DFT (LDA) predicts that a sheet of VWS2Se2 (on the lattice of NbWS2Se2) has a density of electronic states g(E) within roughly 0.2 eV on either side of the Fermi level of 0.536 states/eV per atom.
DFT (PBEsol) gives Al3Sc2YN6 (space group #8) a volumetric mass density of 3.694 g/cm³, a nearest-neighbor distance averaged over all atoms of 1.958 Å, a cell parameter a of 5.700 Å, a b-axis lattice constant of 9.889 Å, a c of 5.800 Å and a conventional unit cell angle β of 109.0 deg.
DFT (PBEsol) gives Al3Rh (space group #221) ([111] axis strained uniaxially by +2%) a density of electronic states g(E) within roughly 0.2 eV on either side of the Fermi level of 0.313 states/eV per atom, a mean Fermi speed of 6.279 10⁵ m/s, a strain energy of 2.167 meV per atom and an axial stress under uniaxial loading (tensile positive) of 2.331 GPa.
DFT (PBEsol) gives ZrSi2-type HfGe2 (ε_biax = -0.5% in the (001) plane) a density of electronic states g(E) within roughly 0.2 eV on either side of the Fermi level of 0.271 states/eV per atom, a strain energy of 0.693 meV per atom and a mean in-plane stress σ∥ (positive = tensile) of -1.099 GPa.
PET-OMAD-S (machine-learned potential) gives WCrSi4 (space group Cmmm) (+0.8% biaxial strain in the (001) plane) a strain energy of 2.612 meV per atom and a mean in-plane stress σ∥ (positive = tensile) of 4.037 GPa.
DFT (PBEsol) predicts that AuBiSeTe (space group R3m) has a formation energy per atom of 0.0 eV atom⁻¹.
EAM (force field) gives PdCo3 (space group #187) a C44 of 52.88 GPa, a Poisson's ratio (Hill) of 0.355, a polycrystalline longitudinal sound velocity of 5.132 km s⁻¹, an aggregate shear-wave velocity VS of 2.431 km s⁻¹ and a Debye temperature ΘD from the average sound velocity of 353.6 K.
GFN1-xTB (tight binding) gives ordered Si0.125Ge0.875 (space group #8) (1 GPa) a mean atomic volume of 24 A^3/atom.
DFT (PBEsol) gives Mn2CdGeO6 (space group #164) a density of electronic states g(E) within roughly 0.2 eV on either side of the Fermi level of 0.344 states/eV per atom, a spin polarization ratio near the Fermi energy of -7.34 % and a maximum local spin moment of 2.669 μ_B.
DFT (PBE) gives TaNbTiSi6 (space group P2) an average nearest-neighbor distance at the 10-coordinate Ti site of 2.692 Å.
MACE-MPA-0+D3(BJ) (machine-learned potential) predicts that ordered Zr0.25Ti0.75O2 (space group #8) (ε_biax = -2% in the (100) plane) has a mean atomic volume of 13 A^3/atom.
DFT (PBEsol) predicts that Sr2NaSiI (space group #99) ([001] axis strained uniaxially by -2%) has a cell parameter a of 6.081 Å, a c of 5.574 Å, a volumetric mass density of 2.845 g/cm³, a nearest-neighbor distance averaged over all atoms of 3.000 Å, a shortest Sr nearest-neighbour distance of 3.060 Å and a longest Sr–neighbour distance in the first coordination sphere of 3.416 Å.
DFT (PBEsol) gives Li2HSCl (space group #74) a formation energy per atom of -1.2 eV atom⁻¹.
DFT (PBEsol) predicts that SnSc6B2Sb (space group #123) has a mean atomic volume of 19 A^3/atom.
DFT (PBE) gives bcc Ta a density of electronic states g(E) within roughly 0.2 eV on either side of the Fermi level of 1.354 states/eV per atom, a mean Fermi speed of 5.860 10⁵ m/s, a Voigt–Reuss–Hill shear modulus of 66.54 GPa, a Young's modulus E in the Hill approximation of 179.2 GPa, a C11 of 263.9 GPa and a C12 of 160.7 GPa. Experiment gives it a shear modulus of 69 GPa (0 K), a Young's modulus of 186 GPa (bulk), a C11 of 267 GPa (single crystal, 300 K) and a C12 of 157 GPa (bcc).
DFT (PBEsol) gives omega-Ti a lowest zone-centre optic mode frequency (negative when imaginary) of 139.1 cm^-1.